First-principles data

## BaCu2O2(112)/Tb2O2Te(101) interface
r2SCAN+rVV10 results
work of interfacial separation: 1.13 J/m²
minimum atom–atom distance between film and substrate: 1.95 angstrom
interfacial dipole energy: 1.46 eV